{"formula": "YSc2InN4", "sg": "Pmm2", "case": "+2.4% biaxial strain in the (001) plane, other dimensions held", "xc": "PBE", "computed smallest direct gap [eV]": 0.772}